First-principles data

Formula	Symmetry	Theory	Volume [Å³ per atom]
Ni1 Pt1 Ru2	Pmmm	vdW-DF-C09	13
α-LiMgP	-	GGA-PBEsol	18